| compound | symmetry | system | theory | remark | net magnetic moment μ [μB per atom] |
|---|---|---|---|---|---|
| (11-20) intermetallic FeCoPtNi surface | R3m | 3.9 Å slab | hybrid DFT (HSE06) | doubtful: the run may have ended in a false, metastable or unconverged electronic or spin state | 1.64 |